First-principles data

[DFT-r2SCAN] CuAu-ordered InGaSb2 (P-4m2): bulk modulus = 48 GPa
[DFT-r2SCAN] Zr16GaSi7 (I422), dilute Ga solute: dopant heat of solution ΔH_sol = -1.59 eV, dopant solution energy at the solubility limit = 0.00 eV, volume change per dopant atom = 2.9 Å3, vacancy–solute binding energy Eb = -0.05 eV
[DFT-PBEsol] layered perovskite Sr2MoO4 (I4/mmm): total magnetic moment per atom = 0.00 μ_B/atom
[r2SCAN+rVV10] elpasolite Cs2KGaF6: self-trapping energy EST of a hole = 1.62 eV, hole polaron level above the VBM = 4.15 eV
[DFT-r2SCAN] W2FeB2 (Immm, no. 71), (013) surface plane: vacuum work function = 4.73 eV
[DFT-r2SCAN] Zn8MnTa15N32 (P1, no. 1), (001) surface plane: surface energy = 1.31 J/m²
[the study of doping limits (r2SCAN, against HSE06's band edges)] Mg14HgCdO16 (P4/mmm, no. 123): n-type doping limit below the conduction band minimum = 2.39 eV, p-type dopability limit above the valence band edge = -0.15 eV
[r2SCAN+rVV10] Cd6SiTe8 (F-43m, no. 216), (331) surface plane: surface energy = 0.28 J/m²
[G0W0@r2SCAN] defect chalcopyrite zinc gallium telluride: calculated Eg,dir − Eg (G0W0, no excitonic effects) = 0.15 eV
[an optimally tuned hybrid (PBE-based)] cubic perovskite strontium titanium oxide: tuned percentage of short-range HF exchange = 22.1 %, spread Ω of the Wannier function used in the optimal tuning = 1.25 Å²
[DFT-r2SCAN] MnPd2 (Cmmm, no. 65), (010) surface plane: surface energy = 1.72 J/m²
[r2SCAN+rVV10] La5RhSb2 (Pnma, no. 62): enthalpy of formation = -1.04 eV per atom
[HSE06 with spin-orbit coupling where it matters, at 300 K] pyroxene-type BiGaO3: conduction-band DOS effective mass from HSE06 = 0.39 m_0
[r2SCAN+U+rVV10] CuZn(OH)3Cl (P21/m): volume = 10.8 A^3/atom
[DFT-r2SCAN] ScAl3N4 (Cm), interstitial He: He binding energy (one added atom) = -1.56 eV, V(host + one He atom) − V(host) = 2.8 Å3, difference in total cell magnetic moment (with minus without one interstitial He atom) = 0.00 μB
[DFT-r2SCAN] Fe2Pt3Al (C2/m, no. 12): volume = 14.0 A^3/atom
[r2SCAN+rVV10] YCrB4 (Pbam): total magnetic moment per atom = 0.00 μ_B/atom
[DFT-r2SCAN] Zr3Ir5Be2 (P4/mbm, no. 127): shear modulus = 116 GPa, Young's modulus = 299 GPa
[r2SCAN+rVV10] Nb5S8 (P312) (remark: the magnetic order is undecided): maximum local magnetic moment = 1.07 μB, saturation magnetic polarisation Js = 0.02 T, absolute spin polarisation at the Fermi level = 27 %, energy of the lowest non-ferromagnetic order relative to the ferromagnetic state = -6 meV per magnetic atom
[DFT-r2SCAN] TiTa2Mo (Immm, no. 71): total magnetic moment per atom = 0.00 μ_B/atom
[DFT-r2SCAN] ScIr7 (Fm-3m, no. 225): total magnetic moment per atom = 0.00 μ_B/atom
[HSE06+D3] CuGa3As2Te2 (P-4m2): volume = 24.1 A^3/atom
[DFT-HSE06] LiMoS2 (P-1, no. 2): calculated smallest direct band-gap energy Eg,dir = 1.64 eV
[DFT-r2SCAN] CeRhIn5 (P4/mmm, no. 123): total magnetic moment per atom = 0.00 μ_B/atom